Crystal, Symmetry, System, Method, Remark, Result
IrPd2Sb2Te, Pnma, (013) surface, r2SCAN meta-GGA, -, work function 4.70 eV
Cu2HgO4, I41/a, -, r2SCAN meta-GGA, -, E_form -0.56 eV/atom
Li2AgI3, Cmc21, Te on I's site, "the study of a defect (r²SCAN+rVV10, along one configuration coordinate)", -, defect electron-phonon coupling strength (Huang-Rhys S) 9.8; room-temperature linewidth of the acceptor emission band 0.27 eV
Bi10Ge4O23, P1, -, r2SCAN meta-GGA, -, mass density 8.05 g/cm3; energy relative to competing phases 32 meV/atom; cohesive energy (E_coh) 4.28 eV/atom
In2(CN2)3, R-3c, -, r²SCAN+rVV10, -, compression modulus 81 GPa
spinel Ge3N4, -, (311) slab, r2SCAN meta-GGA, may be polar, specific surface energy 2.21 J/m²
Li4Sc3Zr7Ir8Cu3Sn6Sb4, Cm, -, HSE06 hybrid DFT, -, HSE06 bulk modulus 141 GPa; shear modulus (HSE06) 72 GPa; modulus of elasticity (HSE06) 185 GPa
MgNi3N, Pm-3m, (111) surface, r2SCAN meta-GGA, "on (111), nearest to Ni", r2SCAN activation energy for H2 dissociation from the gas phase 0.22 eV
Si3B2N6, I-43m, -, DD-r²SCANH, -, "DD-r²SCANH direct–fundamental gap difference Eg,dir − Eg 0.02 eV"
MgHfPd, P4/nmm, -, DFT (PBEsol), -, mass density 9.45 g/cm3; energy relative to competing phases -14 meV/atom; density of states at the Fermi energy 0.50 per eV per atom
La4AlBiTe2, P4/mmm, -, r2SCAN meta-GGA, -, V/N 34.8 Å³/atom
Ti2Ir3Al, P-3m1, (10-10) slab, r2SCAN meta-GGA, -, specific surface energy 1.71 J/m²